crystal	space group	system	theory	result
AmSb	#166	Ga_Sb, 1 in 14	PBEsol+SOC	net spin moment of the cell 0.001 μB; largest spin moment on one atom 5.996 μB; largest orbital moment on one atom, in size 1.086 μB
double perovskite MgLa₂GeO₆	-	neutral V_O, 30-atom cell	PBEsol	calculated widest gap near the Fermi level 2.162 eV; calculated gap between filled and empty levels 2.162 eV